Simulation summary

[Ru(NH3)5(H2O)2]⁴⁺ in aqueous solution (capped trigonal prismatic, spin multiplicity 1) was studied in B3LYP-D4/C-PCM with no outer waters, where its minimum Ru–N(H3) bond distance equals 2.088 angstrom, its longest bond length from Ru to ammonia equals 2.135 angstrom, its distance from Ru to the nearest coordinated water oxygen equals 2.076 angstrom and its longest Ru–OH2 bond length equals 2.141 angstrom.